Calculated properties

Within MS2, a sheet of SnZrSe2Te2 (remark: doubtful) is found to have a work function of 5.5 eV.

Within HSE03, a sheet of ZrSnSSe3 (remark: doubtful: the run may have ended in a false, metastable or unconverged electronic or spin state) is found to have a work function of 6.3 eV.

A sheet of CuCoSeTe was studied in rSCAN (remark: doubtful), where its work function equals 4.9 eV.

A sheet of Ge2SSe3 was studied in DFT (PBEsol), where its work function equals 5.7 eV.